{"compound": "C14 HfAl2", "space_group": "P63/mmc", "system": "+3% biaxial strain in the (0001) plane, other dimensions held", "method": "r²SCAN", "remark": "doubtful", "E(ε) − E(0) [meV per atom]": 28.86}
{"compound": "tetragonal PbTiO3", "space_group": "P4mm", "system": "+2% biaxial strain in the (001) plane", "method": "PBE", "E(ε) − E(0) [meV per atom]": 5.189, "average in-plane stress (σ_xx + σ_yy)/2 (tensile > 0) [GPa]": 2.731}